Calculated properties

clean α-Al2O3(0001), reaction Al* + NbF5(g) → [1 Nb in Al's place, with 2 F adsorbed]* + AlF3(g) at a top Al atom (originally bonded to 3 O), simulation cell with a 1.37 nm² cross-section parallel to the surface by RPBE//r2SCAN+rVV10 (remark: not checked against measurements) => conversion-step reaction energy (negative = exothermic) -1.80 eV
pristine monoclinic HfO2(-111), reaction Hf* + NbF5(g) → [1 Nb in Hf's place, with 1 F adsorbed]* + HfF4(g) at a top Hf atom (originally bonded to 6 O), simulation cell with a 1.31 nm² cross-section parallel to the surface by rev-vdW-DF2//r2SCAN+rVV10 (remark: not checked against measurements) => conversion-step reaction energy (negative = exothermic) -0.72 eV